| compound | symmetry | theory | remark | formation energy [eV/atom] | measured |
|---|---|---|---|---|---|
| Li2CdPbO4 | I-42m | HSE06 | - | -1.34 | - |
| In2GeBi2 | C2/m, No. 12 | PBEsol | doubtful | 0.09 | - |
| P2S3 | Pnma, No. 62 | rev-vdW-DF2 | doubtful: it includes the strain energy of another functional's geometry | -0.14 | P2S3 (phase not stated): formation enthalpy -80 kJ/mol, or -0.166 eV/atom |
| PtSe2O8 | C2/m, No. 12 | MACE-MPA-0+D3(BJ) (machine-learned potential) | - | -0.60 | - |
| RbKNaTaSe4 | I-4, No. 82 | LDA | doubtful: it includes the strain energy of another functional's geometry | -0.99 | - |
| CaTi2Pt2 | I4/mmm, No. 139 | MS-B86bl | - | -0.82 | - |
| Ca2NiN2 | I4/mmm, No. 139 | SevenNet-l3i5 (machine-learned potential) | - | -0.68 | - |
| Rb2HfBr4I2 | C2/m, No. 12 | r2SCAN | - | -1.85 | - |
| Ba3ZnO4 | R-3c | MACE-MPA-0 (machine-learned potential) | - | -2.36 | - |
| WVTiC3 | P-6, No. 174 | PET-OMat-S (machine-learned potential) | - | -0.18 | - |
| Ca4Sn2Te7Se | Pm, No. 6 | LDA | - | -0.98 | - |
| HfSnS2Se2 | C2/m | MS-B86bl | doubtful: it includes the strain energy of another functional's geometry | -0.82 | - |